{"compound": "AgHgBeInTe4", "space_group": "I-4", "method": "r2SCAN meta-GGA", "volumetric mass density [g/cc]": 6.30, "atomisation energy per atom [eV/atom]": 2.65}